First-principles data

[rev-vdW-DF2] CH3CHCH adsorbed on the Al/Co-terminated CoAl(110) surface: shortest bond from adsorbate C to surface Co = 1.95 Å, shortest bond from adsorbate C to surface Al = 2.19 Å, longest C-H bond length within the adsorbate = 1.12 Å, longest C-C bond length within the adsorbate = 1.51 Å
[rev-vdW-DF2] CF3 adsorbed on bare Co(0001), coverage 1.19 per nm², intact: shortest bond from adsorbate C to surface Co = 1.95 Å